With GGA-PBEsol, we obtain for HfCu3S4 in P-43m (on the lattice of HfAg3S4) a density of states within about 0.2 eV of the Fermi level of 1.078 states/eV per atom.
Calculations on ordered Zr0.5Ti1.5Pd in Amm2, orthorhombic with EAM (force field) yield a volume of 18.0 Å³ per atom.